When a sheet of NiBr2 [R-3m] (3 layers) is calculated with HSE03, the IP is 7.21 eV.
When S at the N position (site 1 of 3) in ordered Ta0.2Nb0.8N [#187] (1-in-20 replacement) is calculated with GGA-PBEsol, the unit-cell parameter a is 2.952 angstrom, the cell length c is 14.40 angstrom, the mean distance between the dopant and its 6 nearest neighbours is 2.325 angstrom and the lattice volume change on a per-atom basis is 2.119 %.
As measured, SnO2 (P42/mnm) has an ionisation energy of 8.6 eV. We ran PBE+D3 on the rutile tin(IV) oxide(001) surface (slab thickness = 4.8 Å) and found that its IP is 6.20 eV.
We ran MACE-MPA-0 (machine-learned potential) on Ge at the Sb position in ordered InSb0.25P0.75 [#215] (1-in-4 replacement) and found that its substitution energy is 0.19 eV.
When P substituting for S (site 1 of 3) in Mo2S3Se [P3m1] (1 in 12) is calculated with PET-OMAD-S+D3(BJ) (machine-learned potential), the substitution energy is 1.47 eV.
When CdScInO4 [R3m] is calculated with HSE06+D3(BJ), the computed electronic band gap is 2.57 eV.
We ran GGA-PBEsol on Mn at the Ni position in MgNi2O4 [#88] (x_Mn = 25%) and found that its average DOS within approximately ±0.4 eV of the Fermi level is 0.351 states/eV per atom, its spin polarization around the Fermi energy is 58.44 %, its net spin magnetisation per cell is 6.998 μB and its highest spin moment of any atom is 2.711 μB.
When the ordered Mg0.5Zn0.5S0.5Se0.5(11-20) surface [#156] (slab thickness = 10.1 Å) is calculated with PBEsol+D3(BJ), the electron affinity is 3.72 eV.
When the (11-20) surface of PbSn [R-3m] (5.1 Å film) is calculated with GGA-PBEsol, the average nearest-neighbor distance is 3.207 angstrom, the slab thickness between the outermost nuclei is 3.257 angstrom and the shortest interatomic contact is 3.036 angstrom.
We ran LAK on LaLuO3 (lanthanum lutetium oxide) [#156] (remark: doubtful: it includes the strain energy of another functional's geometry) and found that its formation energy per atom is -3.82 eV atom⁻¹.
We ran LDA on VSnS4 [#10] and found that its magnetic moment per atom is 0.09 μB per atom.
When the orthorhombic magnesium silicon nitride(010) surface [#33] (slab thickness = 16.2 Å) is calculated with r²SCAN, the γ_surf is 2.19 J/m2.
When In at the Sn position in ordered Sn0.5Ge0.5S0.5Te0.5 [#160] (1-in-7 replacement) is calculated with MACE-MPA-0 (machine-learned potential), the substitution energy is 0.04 eV.
We ran GGA-PBEsol on the ordered In0.8Ga0.2Sb(100) surface [#44] (slab thickness = 4.6 Å) and found that its average nearest-neighbor distance is 2.714 angstrom, its slab thickness between the outermost nuclei is 3.047 angstrom and its shortest interatomic contact is 2.605 angstrom.
When the MoPt2(001) surface [#71] (slab thickness = 12.4 Å) is calculated with optB88-vdW (remark: doubtful: it includes the strain energy of another functional's geometry), the γ_surf is 2.52 J/m2.
When ordered KSn0.75Si2.25P3 [#6] is calculated with PET-OMAD-S (machine-learned potential), the formation energy per atom is -0.23 eV atom⁻¹.